Formula & Case & Theory & Remark & ¹⁷O quadrupolar coupling constant C_Q [MHz] \\
\hline
low-density a-InGaZnO$_4$ (ρ = 5.53 g/cm³) & O atom (bonded to 2 In and 1 Zn at 2.03 to 2.07 Å), defect-free, quenched sample 4 & LAK on r2SCAN geometries & such values missed their lab check; a learned potential made the glass & 4.45 \\